At the PBEsol on rescaled r2SCAN geometries level, Cl_i diffusion in zirconium disilicide (ZrSi2) (Cmcm, No. 63) (stable configuration: substitutional Cl on the Si sublattice plus the ejected Si atom) (remark: not checked against measurements; reaching this path from the most stable site may cost more) shows an Em along [100] (no ZPE) of 1.19 eV and a diffusion barrier along [100] with r2SCAN zero-point correction of 1.18 eV.